Crystal & Space group & Method & Remark & Result \\
\hline
TaMo$_{3}$S$_{8}$ & Pmm2, no. 25 & optB86b-vdW & doubtful: it includes the strain energy of another functional's geometry & energy of formation -1.09 eV per atom \\
Ba2PbP2 & P-4m2 & LDA & - & volume 31.4 Å³ per atom \\